1. CsKCd₂SPo₂ [Cm, No. 8]: PBEsol electron effective mass m* 0.13 m₀
2. CaAl2SeTe3 [P1]: LDA (remark: doubtful) electron effective mass m* 0.54 m₀
3. Hf₃TiSe₈ [P1, No. 1]: r²SCAN electron effective mass m* 1.00 m₀
4. NaGaSe₂ [R3̄m, No. 166]: vdW-DF-C09 electron effective mass m* 0.31 m₀
5. Zn₂SCl₂ [P3̄m1, No. 164]: TASK electron effective mass m* 0.40 m₀
6. Mg₄ZnTe₅ [R3m, No. 160]: r²SCAN electron effective mass m* 0.19 m₀
7. BaSrSeTe [R3m]: HSE06 electron effective mass m* 0.38 m₀
8. CsRb₂AuC₄N₄ [Cc, No. 9]: HSE06 electron effective mass m* 1.31 m₀
9. Sr₂LaFeO₆ [Fm3̄m, No. 225]: PBEsol (remark: not the ground state) electron effective mass m* 0.92 m₀
10. PbCd₂Se₃ [Imm2, No. 44]: MS1 electron effective mass m* 0.38 m₀
11. Al₂TeSSe [Cc, No. 9]: WC electron effective mass m* 0.36 m₀
12. Na₂PbSnCl₆ [R3, No. 146]: LDA electron effective mass m* 1.01 m₀